DFT results

Q: What does HISS give for an O vacancy with 2 Al in place of Hf and Zr beside it near the interface of orthorhombic Hf0.5Zr0.5O2(100) on amorphous SiO2 (0.3 Å into the orthorhombic Hf0.5Zr0.5O2 from interface 1) (remark: one site in one model; a metastable level in HSE06; the same calculation in HSE06 missed its lab check)?
A: The ε(+2/+1) − E_VBM (orthorhombic Hf0.5Zr0.5O2) is 2.48 eV, the ε(+1/0) − E_VBM (orthorhombic Hf0.5Zr0.5O2) is 1.70 eV and the ε(-1/-2) − E_VBM (orthorhombic Hf0.5Zr0.5O2) is 4.16 eV.